Calculated properties

| formula | symmetry | system | functional | WF [eV] |
|---|---|---|---|---|
| Pt2Pd8Bi intermetallic | C2/m | (100) surface plane, thickness t = 13.8 Å | DFT-r2SCAN | 5.1 |
| BaAuSn | P63/mmc | (11-20) surface, 7.0 Å film | r2SCAN+SOC | 3.4 |
| GaGeSb | R-3m | (10-11) surface plane, thickness t = 14.5 Å | DFT-HSE06 | 4.6 |
| Mg2PdAl intermetallic | P63/mmc | (11-20) surface plane, thickness t = 10.9 Å | v2-sregTM | 4.3 |